Calculated properties

## β-Si3N4(0001) with 6.0 F and 6.0 NH per nm², surface N atom (bonded to 3 Si; 1.1 Å below the surface's top heavy atom; one of 3 alike)
r2SCAN on r2SCAN+rVV10 geometries results
ground-state partial charge on N from Bader analysis: -2.31 e
final-state Bader charge of N, including the core-hole charge: -1.71 e